According to HSE06, tetragonal Sc2PtAg (P4/mmm, No. 123) has a mean Fermi speed of 7.164 10⁵ m/s.

At the r2SCAN level, Ba2IrCu (R3m) (at 0.5 GPa) (remark: doubtful) shows a mean Fermi speed of 2.788 10⁵ m/s.

At the HSE06 level, Y2NiIn (P4/mmm) (remark: doubtful) shows a mean Fermi speed of 6.629 10⁵ m/s.

According to HSE06, orthorhombic ZnGe (Cmc2_1, No. 36) has a mean Fermi speed of 8.438 10⁵ m/s.

At the PBEsol level, cubic PdV (Pm-3m, No. 221) (remark: doubtful) shows a mean Fermi speed of 3.097 10⁵ m/s and a spin polarization near the Fermi level of 42.51 %.

At the LDA level, cubic CoW (Pm-3m, No. 221) (keeping the CoFe lattice) (remark: doubtful) shows a mean Fermi speed of 4.616 10⁵ m/s.

According to mBEEF, MgVPd2 (P4/mmm) (remark: doubtful) has a mean Fermi speed of 3.654 10⁵ m/s.

At the r2SCAN level, tetragonal Sc2RhZn (P4/mmm, No. 123) (remark: doubtful) shows a mean Fermi speed of 3.936 10⁵ m/s, an unscreened plasma energy averaged over polarisation directions of 4.946 eV and a Drude ħω_p (ab-plane component) of 4.872 eV.

According to LDA+SOC, tetragonal In2PtAg (P4/mmm, No. 123) (remark: doubtful) has a mean Fermi speed of 7.884 10⁵ m/s.

According to r2SCAN+rVV10, orthorhombic RhPt3 (Pmmm, No. 47) (remark: doubtful) has a mean Fermi speed of 3.151 10⁵ m/s.

At the WC level, rhombohedral Sn2AsTe (R-3m, No. 166) (remark: doubtful) shows a mean Fermi speed of 7.044 10⁵ m/s.

At the HSE06 level, hcp In (remark: doubtful) shows a mean Fermi speed of 16.00 10⁵ m/s.

According to HSE06, tetragonal La2YGa (P4/mmm, No. 123) (keeping the La2YSn lattice) has a mean Fermi speed of 3.448 10⁵ m/s.

According to N12, Ir3Rh (Pm-3m) (remark: doubtful) has a mean Fermi speed of 5.415 10⁵ m/s.

At the r2SCAN level, tetragonal Pd2AgSn (P4/mmm, No. 123) (keeping the Au2AgSn lattice) (remark: doubtful) shows a mean Fermi speed of 7.345 10⁵ m/s.

According to MS2, HfGe (Cmcm) (remark: doubtful) has a mean Fermi speed of 4.862 10⁵ m/s.

At the HSE06 level, tetragonal ZrTiNbAu (P4mm, No. 99) (remark: doubtful) shows a mean Fermi speed of 4.223 10⁵ m/s.

At the optB88-vdW level, cubic ordered Mg0.75Cd0.25 (Pm-3m, No. 221) (remark: doubtful) shows a mean Fermi speed of 10.45 10⁵ m/s.

According to PBEsol, hexagonal BaCd2 (P6/mmm, No. 191) (remark: doubtful) has a mean Fermi speed of 4.631 10⁵ m/s.

At the sX-LDA level, tetragonal SrPb2Bi (P4/mmm, No. 123) (+0.8% isotropic strain within the (110) plane) shows a mean Fermi speed of 6.494 10⁵ m/s.

According to MVS, L12 Pd3Ag (-2.25% isotropic strain within the (001) plane) (remark: doubtful) has a mean Fermi speed of 3.018 10⁵ m/s.

According to LDA, orthorhombic AgGe (Cmcm, No. 63) (remark: doubtful) has a mean Fermi speed of 8.947 10⁵ m/s.

At the optB86b-vdW level, tetragonal Zr2RuIn (P4/mmm, No. 123) (keeping the Zr2FeIn lattice) (remark: doubtful) shows a mean Fermi speed of 2.654 10⁵ m/s.

According to r2SCAN, tetragonal Sc2IrSn (P4/mmm, No. 123) (remark: doubtful) has a mean Fermi speed of 3.922 10⁵ m/s.

At the r2SCAN+rVV10 level, L12 TiPd3 (Pm-3m, No. 221) (-1.5% isotropic strain within the (111) plane) shows a mean Fermi speed of 2.384 10⁵ m/s, a strain energy of 9.254 meV atom⁻¹ and an average in-plane stress (tensile positive) of -6.833 GPa.

According to HSE06, tetragonal Sr2CaAg (P4mm, No. 99) (remark: doubtful) has a mean Fermi speed of 2.953 10⁵ m/s.

At the WC level, MgZrNi2 (Amm2) (remark: doubtful) shows a mean Fermi speed of 2.944 10⁵ m/s.

At the OFR2 level, tetragonal WPt2In (P4/mmm, No. 123) (remark: doubtful) shows a mean Fermi speed of 4.156 10⁵ m/s.

According to r2SCAN+D3(BJ)-ATM, AgAl (Cmcm) (remark: doubtful) has a mean Fermi speed of 11.21 10⁵ m/s.

According to vdW-DF3-opt1, hexagonal ordered Al0.5Ga0.5 (P-6m2, No. 187) (remark: doubtful) has a mean Fermi speed of 14.52 10⁵ m/s.

According to HSE06, tetragonal HfMg (P4/nmm, No. 129) (keeping the HfCd lattice) (remark: doubtful) has a mean Fermi speed of 4.870 10⁵ m/s.

According to r2SCAN, rhombohedral CdAg (R-3m, No. 166) (remark: doubtful) has a mean Fermi speed of 13.55 10⁵ m/s.